C6H3I2NSe3 (space group P-1) (under uniaxial strain of +3% in the [010] direction, other dimensions fixed) was studied in HSE06+D3 (remark: doubtful: the step to a band edge, which was taken from another method's bands, may not hold here), where its theoretical lowest direct band-gap energy E_dir equals 1.009 eV. Al8 As4 Ga1 In1 P6 (space group Pm) (-1.5% equibiaxial strain in (001)) was studied in evGW@r²SCAN, where its theoretical lowest direct band-gap energy E_dir equals 1.959 eV. TiPt2S5Se (space group Cm) (+1.5% uniaxial strain along [100]) was studied in GLLB-SC, where its theoretical lowest direct band-gap energy E_dir equals 1.256 eV. Within HSE06, Hf1 N1 O2 Sc1 (space group I212121) (-1% equibiaxial strain in (001)) is found to have a theoretical lowest direct band-gap energy E_dir of 4.167 eV, a hole eff. mass (directional harmonic avg.) of 0.880 m₀, a strain energy Es of 3.503 meV atom⁻¹ and a mean in-plane stress σ∥ (positive = tensile) of -4.444 GPa.